Computed values

formula, space group, case, method, remark, smallest-magnitude principal value of the ¹³⁹La hyperfine tensor [MHz], intermediate-magnitude principal value of the HFC tensor A(¹³⁹La) [MHz], principal ¹³⁹La hyperfine coupling of largest magnitude [MHz]
hexagonal La2O3, P-3m1, "substitutional carbon on the oxygen site (C_O), charge 0, spin 1, on the O site with 6 La at a mean 2.73 Å, about C2h symmetry, nucleus: La with 6 O at 2.34 to 2.76 Å and 1 C at 2.79 Å, 2.79 Å from the atom with the most spin, mean of 4 alike", HSE06 hybrid DFT, the isotropic part lacks core polarization, 32.3, 35.1, 74.4